First-principles data

formula & space group & system & method & remark & result \\
\hline
diamond (C) & - & V_C-Hᵢ pair, charge -2, Cs symmetry, local vibrational mode: the 2nd highest of 2, a bend or wag of H across its bond to C & r²SCAN & may depend on the cell's size and k-points & harmonic wavenumber shift on replacing ¹²C with ¹³C at a neighboring site 1.10 Å from the defect H atom -4.9 1/cm \\
HfO₂ & Pca2₁ & Sc_Hf-Hᵢ pair, charge -2, C1 symmetry, local vibrational mode: the 3rd highest of 3 & r²SCAN & - & H→D isotope shift of the defect's harmonic vibrational frequency -268.4 1/cm; ratio of harmonic wavenumbers before and after replacing the H atom in the defect with deuterium 1.319 \\